{"formula": "PbCd2F6", "sg": "I4/mmm", "case": "+3% biaxial strain in the (001) plane, other dimensions held", "xc": "PBE", "remark": "doubtful", "ΔE vs. the undeformed cell [meV atom⁻¹]": 13.61}
{"formula": "ordered Cs₀.₅Rb₀.₅MgCl₃", "sg": "No. 187", "case": "-2% biaxial strain in the (0001) plane", "xc": "MACE-MPA-0 (machine-learned potential)", "ΔE vs. the undeformed cell [meV atom⁻¹]": 2.428, "direction-averaged in-plane stress σip (positive for tension) [GPa]": -0.722}
{"formula": "Sn₂BiNbO₆", "case": "nanosheet, +0.8% biaxial strain in its plane", "xc": "PBEsol", "ΔE vs. the undeformed cell [meV atom⁻¹]": 1.111, "mean in-plane 2D stress (positive = tensile) [N/m]": 0.956}
{"formula": "monoclinic ZrO2", "sg": "P21/c", "case": "-2% uniaxial strain along [001]", "xc": "SevenNet-0 (machine-learned potential)", "ΔE vs. the undeformed cell [meV atom⁻¹]": 2.441, "uniaxial stress (+ tensile, − compressive) [GPa]": -3.138}
{"formula": "SnSi", "sg": "F-43m", "case": "-1.5% biaxial strain in the (111) plane", "xc": "PBE+D3", "ΔE vs. the undeformed cell [meV atom⁻¹]": 5.383, "direction-averaged in-plane stress σip (positive for tension) [GPa]": -2.111}
{"formula": "ordered Sc₀.₇₅Al₀.₂₅N", "sg": "No. 166", "case": "-1.5% uniaxial strain along [11-20], other dimensions held", "xc": "PBE", "ΔE vs. the undeformed cell [meV atom⁻¹]": 3.391, "uniaxial stress (+ tensile, − compressive) [GPa]": -6.537}
{"formula": "Ti₄ZnSnN₂", "sg": "No. 187", "case": "-0.5% biaxial strain in the (0001) plane", "xc": "PET-OMAD-S (machine-learned potential)", "ΔE vs. the undeformed cell [meV atom⁻¹]": 0.585, "direction-averaged in-plane stress σip (positive for tension) [GPa]": -1.462}
{"formula": "β-NaS", "case": "+3% biaxial strain in the (0001) plane, other dimensions held", "xc": "PBE", "ΔE vs. the undeformed cell [meV atom⁻¹]": 9.189, "direction-averaged in-plane stress σip (positive for tension) [GPa]": 2.020}
{"formula": "MoFeGa", "sg": "No. 107", "case": "+3.6% uniaxial strain along [001]", "xc": "SevenNet-0 (machine-learned potential)", "remark": "doubtful: it relaxed to a cell whose proportions differ from the given one's by over 8%", "ΔE vs. the undeformed cell [meV atom⁻¹]": 3.899, "uniaxial stress (+ tensile, − compressive) [GPa]": 2.596}
{"formula": "vacancy-ordered double perovskite Cs2SnCl6", "sg": "Fm-3m", "case": "+0.75% biaxial strain in the (001) plane", "xc": "PET-MAD-S 1.6 (machine-learned potential)", "ΔE vs. the undeformed cell [meV atom⁻¹]": 0.133, "direction-averaged in-plane stress σip (positive for tension) [GPa]": 0.107}
{"formula": "Hf₆S₁₀TeSe", "case": "nanosheet, +3% biaxial strain in its plane", "xc": "PBE", "remark": "doubtful", "ΔE vs. the undeformed cell [meV atom⁻¹]": 17.84}
{"formula": "ordered PtGe₀.₂₅Si₀.₇₅", "sg": "No. 6", "case": "-2% uniaxial strain along [100]", "xc": "PET-OMAD-S (machine-learned potential)", "ΔE vs. the undeformed cell [meV atom⁻¹]": 2.146, "uniaxial stress (+ tensile, − compressive) [GPa]": -2.324}
{"formula": "Bi₂RuFeO₆", "sg": "No. 146", "case": "+1.6% uniaxial strain along [0001]", "xc": "MACE-MPA-0 (machine-learned potential)", "ΔE vs. the undeformed cell [meV atom⁻¹]": 0.907, "uniaxial stress (+ tensile, − compressive) [GPa]": 1.381}
{"formula": "Mn₃Ni₂AgP₃", "sg": "No. 38", "case": "-1.6% biaxial strain in the (001) plane", "xc": "MACE-MPA-0 (machine-learned potential)", "ΔE vs. the undeformed cell [meV atom⁻¹]": 3.349, "direction-averaged in-plane stress σip (positive for tension) [GPa]": -2.606}
{"formula": "Sn₂HfGeN₄", "sg": "No. 8", "case": "+3.6% shear strain between [100] and [010]", "xc": "PBE", "ΔE vs. the undeformed cell [meV atom⁻¹]": 2.982, "shearing stress [GPa]": 1.683}
{"formula": "NiMn₂Se₄", "sg": "No. 227", "case": "-0.75% uniaxial strain along [001]", "xc": "SevenNet-0 (machine-learned potential)", "ΔE vs. the undeformed cell [meV atom⁻¹]": 0.205, "uniaxial stress (+ tensile, − compressive) [GPa]": -0.485}
{"formula": "BaPbOS", "sg": "No. 160", "case": "+1% uniaxial strain along [0001]", "xc": "RPBE", "ΔE vs. the undeformed cell [meV atom⁻¹]": 0.447, "uniaxial stress (+ tensile, − compressive) [GPa]": 0.543}
{"formula": "Ba₂ZrPbO₆", "sg": "No. 225", "case": "+0.75% biaxial strain in the (111) plane", "xc": "r²SCAN", "ΔE vs. the undeformed cell [meV atom⁻¹]": 1.226, "direction-averaged in-plane stress σip (positive for tension) [GPa]": 1.984}
{"formula": "Pb₂FeTaO₆", "sg": "No. 123", "case": "-1% biaxial strain in the (100) plane", "xc": "MACE-MPA-0 (machine-learned potential)", "ΔE vs. the undeformed cell [meV atom⁻¹]": 2.545, "direction-averaged in-plane stress σip (positive for tension) [GPa]": -3.123}
{"formula": "HfZrSeS₃O₂", "case": "nanosheet, +2% biaxial strain in its plane", "xc": "PET-OMat-S (machine-learned potential)", "ΔE vs. the undeformed cell [meV atom⁻¹]": 6.276, "mean in-plane 2D stress (positive = tensile) [N/m]": 2.191}
{"formula": "La₂WO₆", "sg": "No. 121", "case": "-2% biaxial strain in the (001) plane", "xc": "PBEsol", "ΔE vs. the undeformed cell [meV atom⁻¹]": 5.267, "direction-averaged in-plane stress σip (positive for tension) [GPa]": -2.442}
{"formula": "WS2", "sg": "P63/mmc", "case": "+3.6% biaxial strain in the (0001) plane, other dimensions held", "xc": "PET-OMat-S+D3(BJ) (machine-learned potential)", "ΔE vs. the undeformed cell [meV atom⁻¹]": 37.70, "direction-averaged in-plane stress σip (positive for tension) [GPa]": 8.991}
{"formula": "tetragonal HfO₂", "case": "-1% uniaxial strain along [001]", "xc": "PET-OMat-S (machine-learned potential)", "ΔE vs. the undeformed cell [meV atom⁻¹]": 0.912, "uniaxial stress (+ tensile, − compressive) [GPa]": -2.715}
{"formula": "ordered In₀.₂₅Ga₀.₅Al₀.₂₅Sb", "sg": "No. 160", "case": "+3% uniaxial strain along [0001]", "xc": "SevenNet-0 (machine-learned potential)", "ΔE vs. the undeformed cell [meV atom⁻¹]": 3.886, "uniaxial stress (+ tensile, − compressive) [GPa]": 1.313}
{"formula": "CuSn₄", "sg": "No. 68", "case": "+2% biaxial strain in the (001) plane, other dimensions held", "xc": "RPBE", "ΔE vs. the undeformed cell [meV atom⁻¹]": 6.949, "direction-averaged in-plane stress σip (positive for tension) [GPa]": 1.959}
{"formula": "Hg2Zn2S3Se", "sg": "P3m1", "case": "+1.2% biaxial strain in the (11-20) plane", "xc": "PBE", "ΔE vs. the undeformed cell [meV atom⁻¹]": 1.809, "direction-averaged in-plane stress σip (positive for tension) [GPa]": 1.065}
{"formula": "ScTiC2", "sg": "R-3m", "case": "+2% uniaxial strain along [0001], other dimensions held", "xc": "SevenNet-l3i5 (machine-learned potential)", "ΔE vs. the undeformed cell [meV atom⁻¹]": 5.335, "uniaxial stress (+ tensile, − compressive) [GPa]": 7.465}
{"formula": "NaLaTi₂O₆", "sg": "No. 121", "case": "-2.25% uniaxial strain along [001], other dimensions held", "xc": "SevenNet-0 (machine-learned potential)", "ΔE vs. the undeformed cell [meV atom⁻¹]": 6.307, "uniaxial stress (+ tensile, − compressive) [GPa]": -7.896}
{"formula": "ordered In₀.₇₅Ga₀.₂₅Te₀.₅Se₀.₅", "case": "nanosheet, +2% uniaxial strain in its plane, at right angles to a shortest lattice vector, other dimensions held", "xc": "PET-OMAD-S (machine-learned potential)", "ΔE vs. the undeformed cell [meV atom⁻¹]": 2.009, "σ2D (uniaxial, tensile positive) [N/m]": 0.886}
{"formula": "SnGe3O8", "sg": "Cmmm", "case": "-1.5% uniaxial strain along [001]", "xc": "rigid-ion Morse (force field)", "ΔE vs. the undeformed cell [meV atom⁻¹]": 3.176, "uniaxial stress (+ tensile, − compressive) [GPa]": -6.852}
{"formula": "Zn₃Bi₂S₂Cl₈", "sg": "No. 12", "case": "-0.5% biaxial strain in the (001) plane", "xc": "PBE+D3(BJ)", "ΔE vs. the undeformed cell [meV atom⁻¹]": 0.469, "direction-averaged in-plane stress σip (positive for tension) [GPa]": -0.353}
{"formula": "RbMnSb", "sg": "No. 129", "case": "+3% biaxial strain in the (001) plane", "xc": "SevenNet-0 (machine-learned potential)", "ΔE vs. the undeformed cell [meV atom⁻¹]": 5.928, "direction-averaged in-plane stress σip (positive for tension) [GPa]": 0.811}